DFT results

At the PBEsol level, Au2CuSn3 (P63/mmc) shows an a-axis lattice constant of 4.260 Å and a c of 16.09 Å.
According to MS2, 6R-CaSi2 (#166) has a near-Fermi-level density of states (DOS, window half-width ≈ 0.4 eV) of 0.140 states/eV per atom.
At the LDA level, orthorhombic MoSi6W2(001) (#71) (film 14.5 angstroms in thickness) shows a work function Φ of 5.2 eV.
According to LDA, a neutral P vacancy (site 4 of 6) in Al12P9Sb2As (Cm) (24-atom cell) (remark: doubtful) has a total spin magnetic moment of the cell of 0.000 μB and a highest spin magnetic moment among all atomic sites of 0.000 μB.